First-principles data

Task: estimate the r²SCAN+rVV10 with HSE06 band edges result for P4/nmm LaOCl(001) on Fd-3m Si(100).
Answer: valence band discontinuity ΔEv (positive if higher in LaOCl) -3.58 eV and conduction band discontinuity ΔEc (positive if higher in LaOCl) 0.910 eV

Q: What does r²SCAN+rVV10 with HSE06 band edges give for a film of cubic AlAs (110) on B3 BeTe (110)?
A: The valence band discontinuity ΔEv (positive if higher in AlAs) is -0.247 eV and the conduction band discontinuity ΔEc (positive if higher in AlAs) is -0.651 eV.

Task: estimate the r²SCAN+rVV10 with HSE06 band edges result for a film of hexagonal BeO (0001)B on ilmenite-type CaSnO3 (0001), lattice match 2.
Answer: valence band discontinuity ΔEv (positive if higher in BeO) -0.791 eV and conduction band discontinuity ΔEc (positive if higher in BeO) 4.00 eV

Q: What does r²SCAN+rVV10 with HSE06 band edges give for a film of tetragonal ZnSnP2 (100) on cubic ZnGa2O4 (100)?
A: The valence band discontinuity ΔEv (positive if higher in ZnSnP2) is 2.60 eV and the conduction band discontinuity ΔEc (positive if higher in ZnSnP2) is -0.106 eV.